Simulation summary

[r2SCAN+U] MoMnF₆ [#148]: mean Mn spin magnetic moment including the spin polarization it induces = 5 μ_B, mean Mo spin magnetic moment including the spin polarization it induces = 2 μ_B
[r2SCAN+U+rVV10] CoNaKBr₄ [#11]: mean Co spin magnetic moment including the spin polarization it induces = 3 μ_B
[r2SCAN] AgMg(CO3)2 [P-1]: mean Ag spin magnetic moment including the spin polarization it induces = 1 μ_B
[r2SCAN] GaMnCa₂S₅ [#36]: mean Mn spin magnetic moment including the spin polarization it induces = 4 μ_B